Compound	System	Theory	Remark	Result
InGaZnO4 (R3m) with Mn on 11.1% of the Zn sites (1.4×10²¹ cm⁻³)	crystal with Ga and Zn in separate layers, periodic array of neutral dopants, at the undoped r2SCAN lattice, no spin-orbit coupling	TASK on r2SCAN geometries	not checked against measurements	change in CBM energy due to doping, with the host atom cores as reference 0.035 eV; unfolded spectral weight of the conduction band minimum 99 %; proportion of the CBM wavefunction residing on Mn 0.8 %; energy of the minority-spin conduction band edge relative to the majority-spin edge 0.055 eV
Si:Mn (Fd-3m, 3.12 at.% substitutional, N_Mn = 1.5×10²¹ cm⁻³)	periodic charge-neutral doping, pristine r2SCAN lattice constants, SOC not included	LAK on r2SCAN geometries	not checked against measurements; its carriers are neither clearly free nor bound	change in CBM energy due to doping, with the host atom cores as reference 0.093 eV; unfolded spectral weight of the conduction band minimum 76 %; proportion of the CBM wavefunction residing on Mn 20 %; energy of the minority-spin conduction band edge relative to the majority-spin edge -0.244 eV
Zn2SnO4 (P4122) with 12.5% Ti substitution for Zn (3.1×10²¹ cm⁻³)	periodic supercell, dopant charge state q = 0, site next to 6 O, undoped r2SCAN cell parameters, SOC not included	HSE06 on r2SCAN geometries	not checked against measurements	change in CBM energy due to doping, with the host atom cores as reference -0.265 eV; unfolded spectral weight of the conduction band minimum 95 %; proportion of the CBM wavefunction residing on Ti 2.3 %
Si (Fd-3m) with Mg on 0.781% of the Si sites (3.9×10²⁰ cm⁻³)	periodic array of neutral dopants, at the undoped r2SCAN lattice, no spin-orbit coupling	DFT (r2SCAN)	not checked against measurements; its carriers are neither clearly free nor bound	change in CBM energy due to doping, with the host atom cores as reference 0.032 eV; unfolded spectral weight of the conduction band minimum 98 %; proportion of the CBM wavefunction residing on Mg 0.2 %; energy of the minority-spin conduction band edge relative to the majority-spin edge 0.010 eV
F-43m AlP containing 3.8×10²⁰ cm⁻³ of Ge_P defects (1.56% of P sites)	periodic impurity array (q = 0), undoped r2SCAN latt. params., site sym. 3m, w/o SOC	DFT (r2SCAN)	not checked against measurements; another form is close in energy, and other methods may prefer it	change in CBM energy due to doping, with the host atom cores as reference 0.011 eV; unfolded spectral weight of the conduction band minimum 100 %; proportion of the CBM wavefunction residing on Ge 0.6 %; energy of the minority-spin conduction band edge relative to the majority-spin edge 0.004 eV
0.781 at.% V-substituted Si (Fd-3m, impurity density 3.9×10²⁰ cm⁻³)	periodic charge-neutral doping, pristine r2SCAN lattice constants, SOC not included	LAK on r2SCAN geometries	not checked against measurements; its carriers are neither clearly free nor bound	change in CBM energy due to doping, with the host atom cores as reference 0.030 eV; unfolded spectral weight of the conduction band minimum 91 %; proportion of the CBM wavefunction residing on V 5.3 %; energy of the minority-spin conduction band edge relative to the majority-spin edge -0.009 eV
2H-WS2 (space group P63/mmc) with Ru replacing 4.17% of the W atoms (7.7×10²⁰ cm⁻³)	no SOC, bulk layered, periodic neutral dopants at the undoped r2SCAN+rVV10 lattice constants, mm2 site	LAK on r2SCAN+rVV10 geometries	not checked against measurements; another form is close in energy, and other methods may prefer it	change in CBM energy due to doping, with the host atom cores as reference 0.011 eV; unfolded spectral weight of the conduction band minimum 79 %; proportion of the CBM wavefunction residing on Ru 2.9 %
SiGe:Cd (F-43m, [Cd] = 1.5×10²¹ cm⁻³, 6.25% of the Si sublattice)	neutral dopants arranged periodically in an ordered alloy, fixed undoped r2SCAN cell, without spin-orbit interaction	LAK on r2SCAN geometries	not checked against measurements; its carriers are neither clearly free nor bound	change in CBM energy due to doping, with the host atom cores as reference 0.157 eV; unfolded spectral weight of the conduction band minimum 94 %; proportion of the CBM wavefunction residing on Cd 2.2 %
4H-SiC (P63mc) doped with cadmium to 1.3×10²¹ cm⁻³ (2.78% of the silicon sites)	periodic supercell, dopant charge state q = 0, h site next to 4 C, undoped r2SCAN cell parameters, site point group 3m, SOC not included	DFT (r2SCAN)	not checked against measurements; another form is close in energy, and other methods may prefer it	change in CBM energy due to doping, with the host atom cores as reference 0.138 eV; unfolded spectral weight of the conduction band minimum 94 %; proportion of the CBM wavefunction residing on Cd 1.5 %; energy of the minority-spin conduction band edge relative to the majority-spin edge 0.028 eV
Ga-doped diamond (Fd-3m) with [Ga] = 2.8×10²¹ cm⁻³ (1.56 at.% on C sites)	periodic charge-neutral doping, pristine r2SCAN lattice constants, SOC not included	TASK on r2SCAN geometries	not checked against measurements; its carriers are neither clearly free nor bound	change in CBM energy due to doping, with the host atom cores as reference 0.093 eV; unfolded spectral weight of the conduction band minimum 92 %; proportion of the CBM wavefunction residing on Ga 2.5 %